With r2SCAN, we obtain for MoH [P4$_2$/mmc, #131] a calculated E$_g$ of 0.00 eV.
With r2SCAN with independent particles and HSE06's gap, we obtain for NbOBrCl [C2, #5] (gap: HSE06, wavelength: 496, thickness: 500) an α at λ = 496 nm of 0.68 per μm, a maximum theoretical power conversion efficiency (PCE) of a solar absorber layer 500 nm thick of 12.3 % and a high-frequency dielectric constant ε$_∞$ in the independent-particle approximation of 5.02.